DFT results

[r2SCAN+rVV10] LuAu3 (space group Pmmn): net magnetic moment = 0.0 μB/atom
[r2SCAN+rVV10] Na6HCl3 (space group No. 99): density = 1.73 g/cm³, energy above competing phases = 73 meV/atom, cohesive energy = 2.59 eV/atom, states at Fermi level = 0.16 per eV per atom
[DFT (r2SCAN)] RbGeF3 (space group No. 11): formation energy = -2.6 eV/atom
[hybrid DFT (HSE06)] Al2BeS4 (space group No. 82): calculated least direct gap = 3.96 eV